Simulation summary

Within RPA@PBEsol, TiFeGa (I4mm, #107) (remark: doubtful: it includes the strain energy of another functional's geometry) is found to have a formation energy of -0.4 eV per atom.
SnHg2Zn3Se6 (C2, #5) was studied in r²SCAN (remark: doubtful: it includes the strain energy of another functional's geometry), where its formation energy equals -0.4 eV per atom.
NaBaCdBi (P4/nmm) was studied in PET-OMat-S (machine-learned potential), where its formation energy equals -0.4 eV per atom.
Zr6FeGa5 (Immm, #71) was studied in GGA-PBEsol, where its formation energy equals -0.5 eV per atom.
Within GGA-PBEsol, HfIrSn (F-43m, #216) is found to have a formation energy of -0.7 eV per atom.
Fe4Ga3Si (Im-3m, #229) was studied in r²SCAN, where its formation energy equals 0.1 eV per atom.
TaPt6Sn (P4/mmm, #123) was studied in AM05 (remark: doubtful: it includes the strain energy of another functional's geometry), where its formation energy equals -0.5 eV per atom.
Within SCAN, BaHgSn (P63/mmc, #194) (remark: doubtful: it includes the strain energy of another functional's geometry) is found to have a formation energy of -0.8 eV per atom.
Within HSE06, Hf2WSe3Te3 (P3m1, #156) (remark: doubtful: it includes the strain energy of another functional's geometry) is found to have a formation energy of -0.9 eV per atom.
Within GGA-PBEsol, KClF6 (R-3m, #166) is found to have a formation energy of -1.3 eV per atom.
Within rev-vdW-DF2, dimercury difluoride (HgF) (Fm-3m, #225) is found to have a formation energy of -0.9 eV per atom. In experiments on Hg2F2 (I4/mmm), the formation enthalpy is -485 kJ/mol (298 K).
Within SevenNet-l3i5 (machine-learned potential), anhydrous calcium sulfate (CaSO4) (I41/a, #88) is found to have a formation energy of -2.1 eV per atom. In the lab, CaSO4 (Cmcm) shows a formation enthalpy of -1425.2 kJ/mol (single crystal, 298 K).
Within LDA, ordered ScSn0.5Ge0.5SbTe4 (Pm, #6) (remark: doubtful: it includes the strain energy of another functional's geometry) is found to have a formation energy of -0.5 eV per atom.
NaIn2Br3 (Immm, #71) was studied in r²SCAN, where its formation energy equals -1.2 eV per atom.
lanthanum monoantimonide (LaSb) (P4/mmm, #123) was studied in r²SCAN, where its formation energy equals -1.2 eV per atom. Measurements on LaSb (NaCl type, Fm-3m) find a formation enthalpy of -70.8 kcal/mol, or -1.54 eV/atom.
ordered AlP0.5As0.5 (P-3m1, #164) was studied in PBEsol+D3(BJ) (remark: doubtful: it includes the strain energy of another functional's geometry), where its formation energy equals -0.3 eV per atom.